Calculated properties

- Fe3Pt2Ni3 (Pmmm): EAM (force field) cell volume per atom 11.7 Å^3/atom
- trigonal Ge2C (P3m1), at 4 GPa: PBEsol cell volume per atom 14.4 Å^3/atom